Simulation summary

Compound, Space group, Case, Theory, Remark, Result
K3Sb, P63/mmc, -, r2SCAN+rVV10, has imaginary modes, minimum phonon frequency (negative if imaginary) -16 cm-1; highest phonon frequency ω_max 147 cm-1; frequency of the uppermost LO branch as q → 0 147 cm-1
omega-phase Zr, -, "Zr 3d core-level photoemission, reference: zirconium, in space group 194", r²SCAN, -, binding energy EB (EF = 0) 178.71 eV; core-level binding energy shift -0.09 eV; initial-state component of the XPS chemical shift -0.07 eV; final-state relaxation component of ΔBE -0.02 eV
monoclinic In₂Ag₂Se₃S, No. 5, -, r2SCAN+rVV10 and r2SCAN, -, frequency ω of the strongest infrared-active mode 311 cm-1; intensity of the strongest infrared line 349 km/mol; total infrared intensity 1446 km/mol; max. polar LO freq. 330 cm-1
hexagonal Mo₂WS₆, No. 187, -, r²SCAN, -, refractive index n⊥ for polarisation normal to c 3.709; refractive index for light polarized along the c axis 2.225